Task: estimate the r2SCAN result for Cu<sub>3</sub>Na<sub>2</sub>CsP<sub>2</sub> (space group No. 166).
Answer: m<sub>e</sub>* (∥ ab) 0.15 m_0 and electron effective mass along the c axis 0.63 m_0